Pt2Si3 in P63/mmc, no. 194, (10-10) slab, 13.5 Å slab
functional: r²SCAN
surface energy σ: 1.89 J/m^2

Sn4AuCo2 in R-3m, no. 166, (0001) slab, 9.0 Å slab
functional: r²SCAN
surface energy σ: 0.92 J/m^2

TaLaN2O in P21/m, no. 11, (010) slab, 5.8 Å slab
functional: TM
remark: doubtful: it includes the strain energy of another functional's geometry
surface energy σ: 1.20 J/m^2

WHfO4 in I41md, no. 109, (110) slab, 7.2 Å slab
functional: WC
remark: doubtful: it includes the strain energy of another functional's geometry
surface energy σ: 1.39 J/m^2

ordered W0.6Mo0.4 in Fmmm, no. 69, (010) slab, 8.9 Å slab
functional: SevenNet-l3i5 (machine-learned potential)
surface energy σ: 2.92 J/m^2

MgScPtAu in F-43m, (110) surface, 11.5 Å film
functional: MACE-MPA-0 (machine-learned potential)
surface energy σ: 0.97 J/m^2

GaFe5 in Cmmm, no. 65, (100) slab, 3.9 Å slab
functional: GGA-PBEsol
surface energy σ: 2.50 J/m^2

perovskite zinc metagermanate in Pnma, no. 62, (001) slab, 7.5 Å slab
functional: GGA-PBEsol
surface energy σ: 1.26 J/m^2

PuOBr in P4/nmm, (100) surface, 8.1 Å film
functional: HSEsol
remark: doubtful: it includes the strain energy of another functional's geometry
surface energy σ: 0.56 J/m^2

LiSr2RuO6 in I4/m, (100) surface, 5.4 Å film
functional: HSE
remark: doubtful: it includes the strain energy of another functional's geometry
surface energy σ: 0.48 J/m^2

AuPd2Zr2 in Cmcm, no. 63, (001) slab, 7.3 Å slab
functional: PET-OMat-S (machine-learned potential)
surface energy σ: 1.34 J/m^2

Rb2HOCl in P21/m, no. 11, (010) slab, 4.4 Å slab
functional: r²SCAN
surface energy σ: 0.26 J/m^2

Fe3Ir in R-3m, (0001) surface, 4.3 Å film
functional: GGA-PBEsol
surface energy σ: 2.95 J/m^2

Ta3HfSi2 in Fmm2, no. 42, (110) slab, 4.4 Å slab
functional: HSE
remark: doubtful: it includes the strain energy of another functional's geometry
surface energy σ: 2.43 J/m^2

Ru5Ni3 in P3m1, (11-20) surface, 4.0 Å film
functional: GGA-PBEsol
surface energy σ: 3.21 J/m^2

Sn2AuNi2 in P3m1, no. 156, (11-20) slab, 6.4 Å slab
functional: r²SCAN
surface energy σ: 1.04 J/m^2

CrRbCl3 in C2/c, no. 15, (100) slab, 12.0 Å slab
functional: r2SCAN+rVV10
remark: not the ground state
surface energy σ: 0.21 J/m^2

BiAuO2 in P21/m, no. 11, (010) slab, 10.9 Å slab
functional: HSE
surface energy σ: 0.32 J/m^2

InAu4 in I4/m, no. 87, (100) slab, 9.9 Å slab
functional: TM
remark: doubtful: it includes the strain energy of another functional's geometry
surface energy σ: 1.31 J/m^2

Sr2GeAsSb in P-1, (010) surface, 14.0 Å film
functional: r2SCAN+D3(BJ)-ATM
surface energy σ: 0.37 J/m^2

Pt3Ag2 in I4/mmm, (001) surface, 10.1 Å film
functional: HSE
remark: doubtful: it includes the strain energy of another functional's geometry
surface energy σ: 0.88 J/m^2

RbCuCl3 in I4/mmm, (100) surface, 10.2 Å film
functional: GGA-PBEsol
surface energy σ: 0.19 J/m^2

ZnZr2N in Cmcm, no. 63, (100) slab, 4.9 Å slab
functional: PET-OMAD-S (machine-learned potential)
surface energy σ: 2.15 J/m^2

Ag2SO3 (silver sulfite) in P21/c, no. 14, (001) slab, 9.4 Å slab
functional: HSE
surface energy σ: 0.21 J/m^2

RuSeTe in P213, no. 198, (001) slab, 12.3 Å slab
functional: PET-MAD-S 1.6 (machine-learned potential)
surface energy σ: 0.96 J/m^2

face-centered cubic rhodium, (001) slab, 13.2 Å slab
functional: MEAM (force field)
surface energy σ: 2.91 J/m^2

Nb2O2F3 in C2/c, no. 15, (001) slab, 5.4 Å slab
functional: SOGGA
remark: doubtful: it includes the strain energy of another functional's geometry
surface energy σ: 1.11 J/m^2

CuCo3 in R-3m, no. 166, (11-20) slab, 3.7 Å slab
functional: HSE
remark: doubtful: it includes the strain energy of another functional's geometry
surface energy σ: 1.85 J/m^2

In5PtY3 in P-62m, no. 189, (10-10) slab, 19.2 Å slab
functional: PET-OMat-S (machine-learned potential)
surface energy σ: 0.87 J/m^2

MgMnSi in P4/nmm, (100) surface, 9.5 Å film
functional: HSEsol
remark: doubtful: it includes the strain energy of another functional's geometry
surface energy σ: 1.34 J/m^2

PdTiP in Pnma, no. 62, (001) slab, 10.9 Å slab
functional: GGA-PBEsol
surface energy σ: 1.93 J/m^2

Ta2Ti2C3 in C2/m, no. 12, (001) slab, 5.2 Å slab
functional: PET-OMAD-S (machine-learned potential)
surface energy σ: 2.24 J/m^2